compound, space group, system, expt., functional, calculated min. direct gap [eV]
cesium hexachlorostannate (Cs2SnCl6), "P-3m1, trigonal", "(10-10) face, 6.2 Å film", "bulk Cs2SnCl6 (vacancy-ordered double perovskite, Fm-3m): band gap 3.9 eV", HISS, 5.030
perovskite zinc metagermanate, "Pnma, orthorhombic", "(100) face, 5.1 Å film", -, MS-B86bl, 1.863
HgTeSe2, "C2/m, monoclinic", "sheet, 1 layer", -, GW (G0W0 from r²SCAN), 3.135
BSi2P, "I-42d, tetragonal", -, -, HSE12s, 0.902
GaBiO4, "Cmmm, orthorhombic", "(010) face, 10.1 Å film", -, HSE12, 1.929
SnZrBr6, C2/m, -, -, GW (G0W0 from r²SCAN), 3.234
RbTlS, C2/m, "(110) surface, 12.6 Å film", -, DFT-HSE06, 2.001
ordered Mg0.2Cd0.2Zn0.6Te, "Cm, monoclinic", "(010) face, 6.6 Å film", -, HISS+SOC, 2.811
potassium difluoroiodate (KIO2F2), "Pca21, orthorhombic", "(100) face, 4.1 Å film", -, DFT-HSE06, 5.875
Ca2NH, R-3m, -, -, DFT-HSE06, 2.986
alpha-osmium tetraphosphide, -, "(010) face, 14.0 Å film", "bulk OsP4 (h, triclinic, P-1): band gap 0.6 eV (powder, 450 to 500 K, thermal gap, twice the resistivity activation energy, resistivity vs temperature)", MVS, 0.915
ordered BeHg0.5Zn0.5S2, "Cm, monoclinic", -, -, DFT-r2SCAN, 2.175
arsenopyrite-type rhodium diantimonide, -, -, -, DFT-HSE06, 0.293
Rb2OsO4, "I-42m, tetragonal", -, -, sX-LDA, 2.227
Ag2GeTe3, "Imm2, orthorhombic", "(100) face, 8.9 Å film", -, r²SCAN+SOC, 0.556
ordered In0.5Ga0.5Se, "Pmma, orthorhombic", "sheet, 1 layer", -, HSE12s, 2.651